gas-phase dissociative electron attachment e⁻ + MeC≡CMe → CH3CC + CH3⁻, parent molecule: 2-butyne by ωB97M-V//ωB97X-D3(BJ) (remark: not checked against measurements) -> thermochemical threshold energy at 0 K 5.48 eV
the gas-phase dissociative electron attachment e⁻ + Al(OMe) → Al + OCH3⁻ by r²SCAN-D4//ωB97X-D3(BJ) (remark: not checked against measurements) -> thermochemical threshold energy at 0 K 3.42 eV